Simulation summary

Task: estimate the PBE0-D3(BJ)//ωB97X-D3(BJ) result for the vapor-phase ligand metathesis of HfH2Cl2 with AlH3 giving HfH3Cl and AlH2Cl (remark: not checked against measurements).
Answer: enthalpy of reaction at 298 K 56.5 kJ mol⁻¹